Q: What does DFT (r2SCAN) give for Sr<sub>3</sub>Mg<sub>2</sub>Ag<sub>7</sub> [R-3m]?
A: The states at the Fermi level per eV per atom of its element (Sr 4d) is 0.84 and the states at the Fermi level per eV per atom of its element (Ag 4d) is 0.046.

Q: What does DFT (r2SCAN) give for BaLa<sub>2</sub>Ag<sub>3</sub> [P4/mmm]?
A: The states at the Fermi level per eV per atom of its element (Ba 5d) is 0.86, the states at the Fermi level per eV per atom of its element (La 5d) is 1.33, the states at the Fermi level per eV per atom of its element (La 4f) is 0.15 and the states at the Fermi level per eV per atom of its element (Ag 4d) is 0.070.

Task: estimate the DFT (r2SCAN) result for Y<sub>2</sub>NiIrIn<sub>4</sub> [Amm2].
Answer: states at the Fermi level per eV per atom of its element (Y 4d) 0.77, states at the Fermi level per eV per atom of its element (Ni 3d) 0.41, states at the Fermi level per eV per atom of its element (Ir 5d) 0.40, states at the Fermi level per eV per atom of its element (In 5s) 0.041 and states at the Fermi level per eV per atom of its element (In 5p) 0.39

Task: estimate the DFT (r2SCAN) result for Zr<sub>3</sub>PtAu<sub>2</sub>Al<sub>3</sub> [P-62m].
Answer: states at the Fermi level per eV per atom of its element (Zr 4d) 0.59, states at the Fermi level per eV per atom of its element (Pt 5d) 0.096, states at the Fermi level per eV per atom of its element (Au 5d) 0.088 and states at the Fermi level per eV per atom of its element (Al 3p) 0.19

Task: estimate the DFT (r2SCAN) result for TiTa<sub>3</sub>Ge<sub>2</sub>C<sub>2</sub> [P3m1].
Answer: states at the Fermi level per eV per atom of its element (Ti 3d) 0.94, states at the Fermi level per eV per atom of its element (Ta 5d) 0.57, states at the Fermi level per eV per atom of its element (Ge 4s) 0.026, states at the Fermi level per eV per atom of its element (Ge 4p) 0.30 and states at the Fermi level per eV per atom of its element (C 2p) 0.078

Q: What does DFT (r2SCAN) give for YFe<sub>5</sub>B<sub>2</sub> [Immm]?
A: The states at the Fermi level per eV per atom of its element (Y 4d) is 0.34, the states at the Fermi level per eV per atom of its element (Fe 3d) is 0.39 and the states at the Fermi level per eV per atom of its element (B 2p) is 0.20.

Q: What does r2SCAN+U give for SrNiO<sub>3</sub> [Pm-3m]?
A: The states at the Fermi level per eV per atom of its element (Sr 4d) is 0.034, the states at the Fermi level per eV per atom of its element (Ni 3d) is 0.15 and the states at the Fermi level per eV per atom of its element (O 2p) is 0.73.

Q: What does DFT (r2SCAN) give for LaRh<sub>3</sub>Sn<sub>2</sub> [Imma]?
A: The states at the Fermi level per eV per atom of its element (La 5d) is 0.32, the states at the Fermi level per eV per atom of its element (La 4f) is 0.019, the states at the Fermi level per eV per atom of its element (Rh 4d) is 0.12, the states at the Fermi level per eV per atom of its element (Sn 5s) is 0.013 and the states at the Fermi level per eV per atom of its element (Sn 5p) is 0.11.

Q: What does DFT (r2SCAN) give for Pd<sub>14</sub>CuAs [Amm2]?
A: The states at the Fermi level per eV per atom of its element (Pd 4d) is 1.19, the states at the Fermi level per eV per atom of its element (Cu 3d) is 0.31, the states at the Fermi level per eV per atom of its element (As 4s) is 0.099 and the states at the Fermi level per eV per atom of its element (As 4p) is 0.28.

Task: estimate the DFT (r2SCAN) result for SrRh<sub>4</sub>Sn<sub>2</sub> [P4<sub>2</sub>/mnm].
Answer: states at the Fermi level per eV per atom of its element (Sr 4d) 0.17, states at the Fermi level per eV per atom of its element (Rh 4d) 0.53, states at the Fermi level per eV per atom of its element (Sn 5s) 0.039 and states at the Fermi level per eV per atom of its element (Sn 5p) 0.23

Task: estimate the DFT (r2SCAN) result for Cu<sub>3</sub>Ni<sub>3</sub>Te<sub>8</sub> [R-3m].
Answer: states at the Fermi level per eV per atom of its element (Cu 3d) 0.24, states at the Fermi level per eV per atom of its element (Ni 3d) 0.66, states at the Fermi level per eV per atom of its element (Te 5s) 0.030 and states at the Fermi level per eV per atom of its element (Te 5p) 0.66

Task: estimate the DFT (r2SCAN) result for WPdPt<sub>6</sub> [P4/mmm].
Answer: states at the Fermi level per eV per atom of its element (W 5d) 0.63, states at the Fermi level per eV per atom of its element (Pd 4d) 0.71 and states at the Fermi level per eV per atom of its element (Pt 5d) 0.70